First-principles data

[r2SCAN] P₄Ru₆U in P6̄m2: sizes of spin moments (with spin-orbit coupling, U) = 1.57 μB, net spin moment (with spin-orbit coupling) = 1.63 μB per formula unit